tetragonal O4 Sn1 Zn2 [P4122], substitutional gallium impurity at the zinc site, Wyckoff 4a site, 6-fold coordinated by O, mean neighbour distance 2.13 Å; r²SCAN; minimum Ga–O interatomic distance in charge state +1: 1.96 Å; off-center displacement of Ga (charge state +1): 0.05 Å
gaseous FeI2⁺, sextet, cation of: iron diiodide; ωB97X-D3(BJ) (remark: a ground state's spin is unsure); stockholder (Hirshfeld) charge on Fe: 0.58 e; Hirshfeld charge on each I atom: 0.21 e; Hirshfeld spin density on Fe: 3.88; Hirshfeld spin density on each iodine atom: 0.56
a-In-Ga-O (cation ratio In:Ga = 1:5), Ga atom (bonded to 4 O; 3.64 Å from the defect) at an O vacancy holding two H (charge +2; as one H on metal and a hydroxyl; the missing O was bonded to 3 Ga; nearest metals Ga at 2.0 Å, Ga at 2.2 Å, Ga at 2.6 Å, Ga at 3.2 Å and Ga at 3.4 Å); r²SCAN (remark: not checked against measurements; a learned potential made the glass; without the cell's charged background, about 0.2 eV higher per unit of positive charge; with the core hole its sign may differ); ΔEB(Ga 1s, initial state) with respect to the pristine-film Ga average: 0.16 eV; change in the atom's initial-state Ga 1s binding energy on introducing the defect: -0.05 eV
oxidative reaction between the HO2⁻ ion and the Si–H bond of Si(SiH3)(OH)2–H (a molecular model of silicon) in aqueous medium, explicit solvation by 3 extra waters, 1 molar etchant, oxidation in more than one elementary step; DLPNO-CCSD(T)/CBS//B3LYP-D4 plus ωB97M-V/SMD solvation (remark: this method missed its lab check); Gibbs energy change ΔG for forming the prereaction complex from the separated reactants at 25 °C: -15.5 kJ/mol; relative Gibbs energy of TS1 (Si-O formation, 25 °C, separated reactants taken as zero): 19.0 kJ/mol; relative Gibbs energy of the intermediate adduct (25 °C, separated reactants taken as zero): -2.8 kJ/mol; Gibbs free energy of TS2 (H–O formation, Si–H and O–O cleavage, H transfer) relative to the separated reactants at 25 °C: 34.8 kJ/mol; product-complex free energy at 25 °C, referenced to the free reactants: -470.2 kJ/mol
2H-WS2, substitutional chlorine impurity at the sulfur site; r²SCAN+rVV10 with HSE06 band edges (remark: such peaks were too low in GaN; this method missed its lab check on levels); luminescence peak if a centre of charge 0 captures a hole radiatively: 0.81 eV
H-free amorphous silicon oxycarbide with 9 at.% C (Si42C10O64 model), reaction Si-O + H2 → Si-H + H-O of one molecule with one Si-O bond, attack on the Si of an SiO4 unit at one 1.67 Å bond chosen for a low saddle point, leaving O shared by 2 Si with a bridging angle of 158°; r²SCAN+rVV10 (remark: this method missed its lab check on reaction energies; the glass is a bond-switching model); ΔEr with respect to the isolated gas molecule and the empty glass host (exothermic if < 0): 0.01 eV
Ge(100)-(2×1) surface with every surface dimer terminated by one Cl per atom, etch step (*Ge)2GeCl2 → the surface without it + GeCl2(g) (GeCl2 leaving; once the site has reacted with 1 Cl2), periodic surface cell, 1.28 nm² in area; RPBE//r²SCAN+rVV10 (remark: r2SCAN+rVV10 missed its lab check on desorption; includes the strain of a crowded layer); net reaction energy after product desorption: -1.20 eV; desorption energy of the product molecule: -0.74 eV
gas-phase dissociative ionization e⁻ + Hf(SiMe3)Cl3 → HfCl3 + SiMe3⁺ + 2 e⁻; B2GP-PLYP-D3(BJ)//ωB97X-D3(BJ) (remark: not checked against measurements); 0 K thermochemical threshold energy: 8.96 eV
dissociation of aqueous [Ti(C2O4)(OH)2(H2O)2] into H⁺ and [Ti(C2O4)(OH)3(H2O)]⁻, ligand, in any protonation state: oxalate; r²SCAN-D4/SMD//B3LYP-D4 with no outer waters and a literature proton hydration energy (remark: the same calculation in ωB97M-V/SMD missed its lab check; the method's mean absolute error on like measurements is 4.0 log units); acid dissociation exponent at 25 °C: 0.5
dissociative electron capture by gaseous CH2I to give CHI⁻ and atomic hydrogen; PBE0-D3(BJ)//ωB97X-D3(BJ) (remark: not checked against measurements); 0 K thermochemical threshold energy: 2.71 eV
a-In–Ga–Zn–O with cation ratio In:Ga:Zn = 1:3:6, In atom (neighbours O at 2.05, 2.12, 2.15, 2.25 and 2.27 Å; nearest metal Zn at 3.01 Å; 2.6 Å from the defect) at an O vacancy (charge +1; the missing O was bonded to 3 In and 1 Zn; nearest metals In at 2.3 Å, Zn at 2.5 Å, In at 2.5 Å, In at 2.6 Å and In at 3.0 Å); HSE06 on r²SCAN geometries (remark: not checked against measurements; a learned potential made the glass; it may ionize in a larger cell; this method's Ga and In couplings were 30 to 70% too small in two measured radicals; the isotropic part lacks core polarization; this form is never the stable one in HSE06); isotropic hyperfine constant A_iso of ¹¹⁵In: 407 MHz; ¹¹⁵In HFCC (smallest-magnitude principal component): 398 MHz; principal value of A(¹¹⁵In) with the second-largest magnitude: 400 MHz; ¹¹⁵In HFCC (largest-magnitude principal component): 422 MHz
silyl-transfer reaction SiBr4 + Si2H6 → SiH3SiBr3 + SiH3Br in the gas phase; ωB97M-V//ωB97X-D3(BJ) (remark: not checked against measurements); reaction enthalpy ΔHr (298 K): -12.4 kJ/mol; ΔrG(100 °C, 1 bar): -18.9 kJ/mol; ΔrG(200 °C, 1 bar): -20.4 kJ/mol; ΔrG(300 °C, 1 bar): -21.7 kJ/mol; ΔrG(400 °C, 1 bar): -23.0 kJ/mol